With r2SCAN, we obtain for an extra Na atom in amorphous SiO2 with one OH group per six Si (in the +1 charge state, mean over the most stable site of each cell) (remark: the glass is a bond-switching model) a Na Bader charge of 0.91 e and a total spin magnetic moment of 0 μ_B.